crystal  case  method  remark  reaction energy ΔE for converting the hydride to OH beside two trapped electrons in the -1 charge state [eV]
interstitial hydrogen in amorphous indium gallium oxide (In:Ga = 1:2)  site average  HISS  a learned potential made the glass; not checked against measurements; some of its traps are shallow in r2SCAN, and may ionise in a larger cell  -0.21
interstitial H in amorphous InGaZnO4 (cooled at 3 K/ps)  mean over sites  HISS  a learned potential made the glass; not checked against measurements; some of its traps are shallow in r2SCAN, and may ionise in a larger cell  -0.13
interstitial H in amorphous In-Ga-Zn oxide (In:Ga:Zn = 2:1:2)  mean over sites  HSE06 (relaxed in HSE06)  a learned potential made the glass; not checked against measurements; some of its traps are shallow in r2SCAN, and may ionise in a larger cell  -0.52
interstitial hydrogen in amorphous gallium zinc oxide (Ga:Zn = 1:5)  site average  HSE06  a learned potential made the glass; not checked against measurements; some of its traps are shallow in r2SCAN, and may ionise in a larger cell  -0.06